With r2SCAN meta-GGA, we obtain for Au2Ca (P6/mmm) an electric field gradient Vzz at Au of 24.4 ×10²¹ V/m², an Au-site field-gradient asymmetry parameter of 0.00, a magnitude of CQ(Au) of 322 MHz and a highest NQR transition frequency for Au of 161 MHz.
With r²SCAN with HSE06 band edges, we obtain for S on F's site in Ba2ZnF6 (I4/mmm) (site 4c at 0 0.5 0, in the growth that favours it most) (remark: further charges may be stable) a formation energy at the VBM for charge state +2 of -0.85 eV.